{"compound": "Ga3VO7", "space_group": "R3m", "system": "+2% biaxial strain in the (11-20) plane, other dimensions held", "method": "r2SCAN+rVV10", "strain energy Es [meV atom⁻¹]": 10.30, "mean in-plane stress (negative in compression) [GPa]": 6.754}
{"compound": "3R graphite (C)", "system": "under biaxial strain of -3.6% in the (0001) plane", "method": "vdW-DF3-opt2", "strain energy Es [meV atom⁻¹]": 98.20, "mean in-plane stress (negative in compression) [GPa]": -54.44}
{"compound": "In2Al2P3Sb", "space_group": "R3m", "system": "under biaxial strain of +2% in the (11-20) plane", "method": "DFT (LDA)", "strain energy Es [meV atom⁻¹]": 8.192, "mean in-plane stress (negative in compression) [GPa]": 2.688}
{"compound": "LaFBr2", "space_group": "P6_3/mmc", "system": "+1.5% uniaxial deformation along [11-20]", "method": "PBEsol+D3(BJ)", "remark": "doubtful: it relaxed to a cell whose proportions differ from the given one's by over 8%", "strain energy Es [meV atom⁻¹]": 1.359, "uniaxial stress σ (positive in tension) [GPa]": 1.134}
{"compound": "LuNi2Si2", "space_group": "I4/mmm", "system": "-2% uniaxial deformation along [100]", "method": "PET-OMat-S (machine-learned potential)", "strain energy Es [meV atom⁻¹]": 3.147, "uniaxial stress σ (positive in tension) [GPa]": -3.399}
{"compound": "Sr2CaGaN3", "space_group": "P4/mmm", "system": "[110], [001] shear strain component = +5.4%", "method": "r2SCAN+D4", "strain energy Es [meV atom⁻¹]": 5.477, "shearing stress [GPa]": 1.792}
{"compound": "ZrTi2Pt3Si3", "space_group": "P3m1", "system": "under biaxial strain of -1% in the (0001) plane", "method": "DFT (PBEsol)", "strain energy Es [meV atom⁻¹]": 3.430, "mean in-plane stress (negative in compression) [GPa]": -3.205}
{"compound": "MgCdPt2In2", "space_group": "P-4m2", "system": "under biaxial strain of +2% in the (001) plane", "method": "PET-OMAD-S (machine-learned potential)", "strain energy Es [meV atom⁻¹]": 4.855, "mean in-plane stress (negative in compression) [GPa]": 1.832}
{"compound": "HfNi5", "space_group": "Cmmm", "system": "-1.5% biaxial strain in the (100) plane", "method": "DFT (PBEsol)", "strain energy Es [meV atom⁻¹]": 4.275, "mean in-plane stress (negative in compression) [GPa]": -4.174}
{"compound": "SrCaCdAsSb", "space_group": "Cmc2_1", "system": "-2% uniaxial deformation along [100]", "method": "MACE-MPA-0 (machine-learned potential)", "strain energy Es [meV atom⁻¹]": 2.317, "uniaxial stress σ (positive in tension) [GPa]": -1.257}
{"compound": "ZnO", "space_group": "F-43m", "system": "under biaxial strain of -0.8% in the (110) plane", "method": "MACE-MPA-0 (machine-learned potential)", "strain energy Es [meV atom⁻¹]": 1.033, "mean in-plane stress (negative in compression) [GPa]": -1.668}
{"compound": "zinc-blende CdS", "space_group": "F-43m", "system": "+2% biaxial strain in the (111) plane", "method": "Stillinger-Weber (force field)", "strain energy Es [meV atom⁻¹]": 8.302, "mean in-plane stress (negative in compression) [GPa]": 2.602}
{"compound": "tetragonal scheelite BiVO4", "system": "+2% uniaxial deformation along [001]", "method": "DFT (PBEsol)", "strain energy Es [meV atom⁻¹]": 1.836, "uniaxial stress σ (positive in tension) [GPa]": 2.302}
{"compound": "YInAl2N4", "space_group": "I-4", "system": "under biaxial strain of +1.5% in the (001) plane", "method": "DFT (r2SCAN)", "strain energy Es [meV atom⁻¹]": 2.064, "mean in-plane stress (negative in compression) [GPa]": 1.631}
{"compound": "rhombohedral LaAlO3", "system": "[1-100], [11-20] shear strain component = +0.75%", "method": "PET-MAD-S 1.6 (machine-learned potential)", "strain energy Es [meV atom⁻¹]": 0.262, "shearing stress [GPa]": 1.017}
{"compound": "LuTaS4", "space_group": "C2/c", "system": "+0.5% uniaxial deformation along [001]", "method": "optB88-vdW", "strain energy Es [meV atom⁻¹]": 0.161, "uniaxial stress σ (positive in tension) [GPa]": 0.640}
{"compound": "cuprite (Cu2O)", "system": "[110], [001] shear strain component = +3%", "method": "SOGGA", "strain energy Es [meV atom⁻¹]": 0.114, "shearing stress [GPa]": 0.081}
{"compound": "MgHgZnSe3", "space_group": "P3m1", "system": "-2% biaxial strain in the (11-20) plane", "method": "AM05", "strain energy Es [meV atom⁻¹]": 5.484, "mean in-plane stress (negative in compression) [GPa]": -1.638}
{"compound": "MgZn3Se2Te2", "space_group": "P3m1", "system": "-3.6% (0001) biaxial strain, out-of-plane dimension fixed", "method": "DFT (LDA)", "strain energy Es [meV atom⁻¹]": 30.92, "mean in-plane stress (negative in compression) [GPa]": -5.431}
{"compound": "wurtzite BeO", "space_group": "P63mc", "system": "+1% uniaxial strain along [11-20]", "method": "MACE-MPA-0 (machine-learned potential)", "strain energy Es [meV atom⁻¹]": 0.716, "uniaxial stress σ (positive in tension) [GPa]": 3.223}
{"compound": "wolframite-type MgWO4", "system": "under biaxial strain of -1% in the (001) plane", "method": "DFT (PBEsol)", "strain energy Es [meV atom⁻¹]": 1.786, "mean in-plane stress (negative in compression) [GPa]": -2.671}
{"compound": "Ga2Al3As3Sb2", "space_group": "Imm2", "system": "under biaxial strain of -1.5% in the (001) plane", "method": "MACE-MPA-0+D3(BJ) (machine-learned potential)", "strain energy Es [meV atom⁻¹]": 2.539, "mean in-plane stress (negative in compression) [GPa]": -1.113}
{"compound": "scheelite-type HfSiO4", "space_group": "I4_1/a", "system": "under biaxial strain of +1.2% in the (110) plane", "method": "MACE-MPA-0 (machine-learned potential)", "strain energy Es [meV atom⁻¹]": 3.326, "mean in-plane stress (negative in compression) [GPa]": 4.401}
{"compound": "Ag3CuCl4", "space_group": "I-42m", "system": "under biaxial strain of +2.4% in the (100) plane", "method": "DFT (PBEsol)", "strain energy Es [meV atom⁻¹]": 0.856, "mean in-plane stress (negative in compression) [GPa]": 0.251}
{"compound": "Sn3Si2Ge", "space_group": "Imm2", "system": "-1.5% (001) biaxial strain, out-of-plane dimension fixed", "method": "DFT (r2SCAN)", "strain energy Es [meV atom⁻¹]": 5.695, "mean in-plane stress (negative in compression) [GPa]": -2.283}
{"compound": "Ga2AlNP2", "space_group": "I-4m2", "system": "-3.6% (001) biaxial strain, out-of-plane dimension fixed", "method": "rSCAN", "strain energy Es [meV atom⁻¹]": 39.74, "mean in-plane stress (negative in compression) [GPa]": -11.02}
{"compound": "rhombohedral Ca3SiO5", "space_group": "R3m", "system": "-3.6% biaxial strain in the (10-10) plane", "method": "rigid-ion Morse (force field)", "strain energy Es [meV atom⁻¹]": 20.91, "mean in-plane stress (negative in compression) [GPa]": -6.803}
{"compound": "Au", "space_group": "Fm-3m", "system": "under biaxial strain of +1.5% in the (111) plane", "method": "r2SCAN+rVV10", "remark": "doubtful", "strain energy Es [meV atom⁻¹]": 1.346}
{"compound": "SnSiO4", "space_group": "I-4", "system": "-2.4% uniaxial deformation along [100]", "method": "DFT (LDA)", "strain energy Es [meV atom⁻¹]": 0.670, "uniaxial stress σ (positive in tension) [GPa]": -0.537}
{"compound": "AlBN2", "space_group": "Pmc2_1", "system": "under biaxial strain of -3.6% in the (100) plane", "method": "DFT (r2SCAN)", "strain energy Es [meV atom⁻¹]": 47.03, "mean in-plane stress (negative in compression) [GPa]": -26.20}
{"compound": "rock salt InAs", "space_group": "Fm-3m", "system": "ε = -4.5% along [110], all other strain components zero", "method": "GFN1-xTB (tight binding)", "strain energy Es [meV atom⁻¹]": 17.97, "uniaxial stress σ (positive in tension) [GPa]": -7.045}
{"compound": "Al4P3As", "space_group": "P-4m2", "system": "-1.6% uniaxial deformation along [100]", "method": "DFT (PBEsol)", "strain energy Es [meV atom⁻¹]": 2.069, "uniaxial stress σ (positive in tension) [GPa]": -1.945}